LaIrZnSnSi (112) surface in No. 129 | DFT (r2SCAN) | γ_surf: 1.11 J m⁻²
Ce2N2BrCl in P4mm | hybrid DFT (HSE06) | average volume per atom: 21.4 Å3/atom